Computed values

We ran PBEsol on VWN2 (P-62m) and found that its mean atomic volume is 9.3 Å³/atom. We ran PBEsol on ordered ZnS0.75Te0.25 (Cm) (remark: doubtful) and found that its ε_∞ (isotropic average) is 6.856 and its long-wavelength index of refraction (isotropic average) is 2.619. We ran HSE06 on HgZnSe2 (I-42d) (at 4.5 GPa) and found that its calculated VBM–CBM gap is 1.13 eV. We ran rVV10 on SiTe2 (Ibam) (+1.5% biaxial strain in the (001) plane) and found that its E_strained − E_unstrained is 1.322 meV atom⁻¹ and its average in-plane normal stress (+ tensile, − compressive) is 0.413 GPa.